First-principles data

r2SCAN (VASP) run on Ru (Fm-3m), interstitial H atom at an intrinsic stacking fault (ISF) on (111) (remark: not checked against measurements) finished: E_seg at the most favorable fault site, negative for attraction to the fault = 0.147 eV, minimum segregation energy among sites near the fault, negative if attractive = 0.018 eV
RPBE on r2SCAN geometries run on Os (P6_3/mmc), Nb_Os at the (0001) I2 stacking fault (remark: not checked against measurements) finished: E_seg at the site nearest the fault plane, negative for binding = -0.254 eV
PBEsol on rescaled r2SCAN geometries (VASP) run on Ag (Fm-3m), Be on Ag's site at the intrinsic stacking fault on (111) (remark: not checked against measurements) finished: E_seg at the site nearest the fault plane, negative for binding = -0.016 eV
DFT (r2SCAN) run on Mo (Im-3m), Ta_Mo at the unstable stacking fault along the 1/2[1-11] slip path on (110) (remark: not checked against measurements) finished: E_seg at the site nearest the fault plane, negative for binding = 0.018 eV, minimum segregation energy among sites near the fault, negative if attractive = 0.012 eV, change in fault energy per 1% of sites, estimated for a dilute random solid solution = 6.1 mJ/m²
PBEsol on r2SCAN geometries run on IrAl (Pm-3m), substitutional Co on the Ir sublattice at an anti-phase boundary on (110), displacement vector 1/2[1-11], after lateral displacement from the ideal structure (remark: not checked against measurements; the reference site may not be converged; this method finds another magnetic state) finished: E_seg at the site nearest the fault plane, negative for binding = 0.148 eV, minimum segregation energy among sites near the fault, negative if attractive = 0.146 eV
HSE06 on r2SCAN geometries run on CdS (P63mc), Mn on Cd's site at the I2 stacking fault on (0001), charge 0 (remark: not checked against measurements) finished: E_seg at the site nearest the fault plane, negative for binding = 0.007 eV, minimum segregation energy among sites near the fault, negative if attractive = 0.002 eV
r2SCAN (VASP) run on Si (Fd-3m), interstitial Pt atom at a coherent twin interface on the (111) plane, q = 0 (remark: not checked against measurements) finished: E_seg at the most favorable fault site, negative for attraction to the fault = -0.220 eV
r2SCAN+rVV10 on rescaled rev-vdW-DF2 geometries run on Al_Ti defect 1.1 Å beneath the Si/Ti-terminated (0001) surface of Ti5Si3 (remark: the same calculation in rev-vdW-DF2 missed its lab check on pure metals; the slab may have a lower magnetic state; reference state: not fully relaxed) finished: ΔE_seg (this site minus the equivalent site at 3.8 Å depth) = 0.05 eV
HSE06 on r2SCAN geometries run on SiC (F-43m), P on Si's site at the antiphase boundary on (110), after sliding sideways from the ideal structure, charge +1 (remark: not checked against measurements; the reference site may not be converged) finished: E_seg at the site nearest the fault plane, negative for binding = -0.739 eV
RPBE on r2SCAN geometries run on Al3Sc (Pm-3m), Zr on Al's site at the antiphase boundary on (111), with a shift of 1/2[1-10] (remark: not checked against measurements) finished: E_seg at the site nearest the fault plane, negative for binding = -0.317 eV, minimum segregation energy among sites near the fault, negative if attractive = -1.519 eV
RPBE on r2SCAN geometries run on Ir (Fm-3m), Cd_Ir at the unstable stacking fault along the 1/6[11-2] slip path on (111) (remark: not checked against measurements) finished: E_seg at the site nearest the fault plane, negative for binding = -0.314 eV
DFT (r2SCAN) run on AlN (P63mc), Mg on Al's site at the inversion domain boundary of the type IDB* on (10-10), charge -1 (remark: not checked against measurements) finished: E_seg at the site nearest the fault plane, negative for binding = -0.076 eV
RPBE on r2SCAN geometries run on NiAl (Pm-3m), substitutional Ti on the Ni sublattice at an anti-phase boundary on (110), displacement vector 1/2[1-11], after lateral displacement from the ideal structure (remark: not checked against measurements; this method finds another magnetic state) finished: E_seg at the site nearest the fault plane, negative for binding = -0.502 eV
RPBE on rescaled rev-vdW-DF2 geometries run on Ga_Si defect 3.0 Å beneath the Co/Si-terminated (100) surface of CoSi (remark: the same calculation in rev-vdW-DF2 missed its lab check on pure metals) finished: ΔE_seg (this site minus the equivalent site at 4.4 Å depth) = 0.00 eV
RPBE on r2SCAN geometries run on W (Im-3m), Pd_W at the unstable stacking fault along the 1/2[11-1] slip path on (112) (remark: not checked against measurements) finished: E_seg at the site nearest the fault plane, negative for binding = -1.215 eV
r2SCAN (VASP) run on Al (Fm-3m), V_Al at the (111) CTB (coherent twin boundary) (remark: not checked against measurements) finished: E_seg at the site nearest the fault plane, negative for binding = 0.038 eV, minimum segregation energy among sites near the fault, negative if attractive = -0.050 eV
rev-vdW-DF2 run on Ni-terminated δ-Ni2Si(100) with Ru substituted for one Si atom 3.1 Å below the surface, indices refer to a cell with b < a < c (remark: this method missed its lab check on pure metals; a whole plane shifted sideways, so it may depend on the slab's size; reference state: metastable, as a structure with a displaced host atom lies lower) finished: ΔE_seg (this site minus the equivalent site at 3.5 Å depth) = -0.07 eV
PBEsol on r2SCAN geometries run on ZnO (P63mc), Ag on Zn's site at the I2 stacking fault on (0001), charge -1 (remark: not checked against measurements) finished: dopant segregation energy at the site closest to the fault plane, taken from the side of the polar fault with the lower dopant energy, negative values meaning segregation is favored = 0.000 eV, minimum segregation energy over sites near the planar fault, for the side of the polar fault on which the defect has the lower energy, negative if bound to the fault = -0.003 eV
HSE06 on r2SCAN geometries (VASP) run on Ge (Fd-3m), P on Ge's site at the extrinsic stacking fault on (111), charge 0, with its carrier, as in a heavily doped crystal (remark: not checked against measurements; the cell has little or no gap) finished: E_seg at the site nearest the fault plane, negative for binding = -0.011 eV, minimum segregation energy among sites near the fault, negative if attractive = -0.030 eV
DFT (r2SCAN) run on Zr (P6_3/mmc), Bi_Zr at the (0001) I2 stacking fault (remark: not checked against measurements) finished: E_seg at the site nearest the fault plane, negative for binding = -0.486 eV
HSE06 on r2SCAN geometries (VASP) run on GaP (F-43m), Be substituting for Ga at the (111) coherent twin boundary, ortho-twin, in the -1 charge state (remark: not checked against measurements; uncertain by about 0.005 eV from the potential step across the fault) finished: dopant segregation energy at the site closest to the fault plane, taken from the side of the polar fault with the lower dopant energy, negative values meaning segregation is favored = 0.029 eV, minimum segregation energy over sites near the planar fault, for the side of the polar fault on which the defect has the lower energy, negative if bound to the fault = 0.001 eV
DFT (r2SCAN) run on InN (P63mc), P on N's site at the I1 stacking fault on (0001), charge 0 (remark: not checked against measurements) finished: E_seg at the site nearest the fault plane, negative for binding = -0.076 eV, change in fault energy per 1% of sites, estimated for a dilute random solid solution = -0.9 mJ/m²
DFT (r2SCAN) run on BN (F-43m), interstitial Cu atom at an intrinsic stacking fault (ISF) on (111), q = +1 (remark: not checked against measurements) finished: minimum segregation energy over sites in the planar fault, for the side of the polar fault on which the defect has the lower energy, negative if bound to the fault = -0.762 eV
r2SCAN (VASP) run on BP (F-43m), Se substituting for P at the (111) coherent twin boundary, ortho-twin, in the +1 charge state (remark: not checked against measurements; uncertain by about 0.005 eV from the potential step across the fault) finished: dopant segregation energy at the site closest to the fault plane, taken from the side of the polar fault with the lower dopant energy, negative values meaning segregation is favored = 0.003 eV, minimum segregation energy over sites near the planar fault, for the side of the polar fault on which the defect has the lower energy, negative if bound to the fault = -0.003 eV